First-principles data

When tetragonal Cu2ScAlSe4 (I-42m, no. 121) (+1.5% biaxial strain in the (001) plane, other dimensions held) is calculated with vdW-DF3-opt1, the strain-induced change in total energy is 4.023 meV atom⁻¹ and the mean in-plane normal stress in the tension-positive convention is 2.196 GPa.